Computed values

| formula | system | functional | remark | quadrupole coupling C_Q of ¹⁷O [MHz] |
|---|---|---|---|---|
| underdense amorphous InGaZnO$_4$ of density 4.75 g/cm³ | O atom (bonded to 2 In and 1 Ga at 1.82 to 2.18 Å), pristine, quenched model 1 | LAK on r²SCAN geometries | such values missed their lab check; a learned potential made the glass | 4.04 |